Formula & Symmetry & System & Method & Remark & Atomic p spin population ρ_p (PAW sphere) [electrons] \\
\hline
baddeleyite (zirconium oxide) & - & Rh(Zr) center, charge +2, spin 3/2, about C1 symmetry, nucleus: O with 1 Rh at 2.13 Å and 3 Zr at 2.20 to 2.50 Å, 2.13 Å from the atom with the most spin & HSE & a lower, rearranged state exists & 0.047 \\
hafnium dioxide & Pca2₁, no. 29 & F(O)-Ti(Hf) associate, charge +2, spin 1/2, on the O site with 3 Hf at a mean 2.10 Å, about C1 symmetry, nucleus: O with 3 Hf at 2.05 to 2.17 Å, 2.78 Å from the atom with the most spin & HSE & the electron may be partly the host's own & 0.022 \\
α-aluminium oxide & R3̄c, no. 167 & Y(Al)-Hᵢ associate, charge 0, spin 1/2, about C1 symmetry, nucleus: O with 4 Al at 1.87 to 2.01 Å and 1 H at 2.01 Å, 2.01 Å from the atom with the most spin & HSE & this charge is never the stable one & 0.045 \\
anatase TiO2 & I41/amd & F on O's site next to Mg on Ti's site, charge 0, spin 1/2, about C2v symmetry, nucleus: O with 3 Ti at 1.92 to 2.00 Å, 2.7 Å from the atom with the most spin, mean of 4 alike & HSE & this charge is never the stable one & 0.032 \\
hafnium zirconate & Pc, no. 7 & La(Zr)-N(O) associate, polar orthorhombic phase, Hf and Zr in alternate (001) planes, charge +1, spin 1/2, on the O site with 2 Hf and 2 Zr at a mean 2.19 Å, about C1 symmetry, nucleus: O with 1 N at 1.35 Å, 1 Zr at 2.25 Å and 2 Hf at 2.33 to 2.45 Å, 1.35 Å from the atom with the most spin & HSE & - & 0.177 \\
wurtzite aluminium nitride & - & Li(Al)-Ti(Al) associate, charge +1, spin 1, about C1 symmetry, nucleus: N with 3 Al at 1.89 to 1.92 Å and 1 Li at 2.16 Å, with the most spin & HSE & the ground state is unsure & 0.494 \\